DFT results

When Cu₂Br₃I in P6̄m2 is calculated with SevenNet-0 (machine-learned potential) (remark: without LO-TO splitting), the highest phonon wavenumber at q = 0 (without LO–TO splitting) is 170 cm-1.
When SrHfS3 in P3m1 is calculated with PET-MAD-S 1.6 (machine-learned potential) (remark: without LO-TO splitting), the highest phonon wavenumber at q = 0 (without LO–TO splitting) is 354 cm-1.
We ran GFN1-xTB (tight binding) on WMoSe4 in P-6m2 (remark: doubtful: it relaxed to a cell whose proportions differ from the given one's by over 8%; without LO-TO splitting) and found that its highest phonon wavenumber at q = 0 (without LO–TO splitting) is 305 cm-1.
When CuAu-I ordered InGaAs2 in P-4m2 (+3% uniaxial strain along [110]) is calculated with AM05 (remark: without LO-TO splitting), the highest phonon wavenumber at q = 0 (without LO–TO splitting) is 234 cm-1.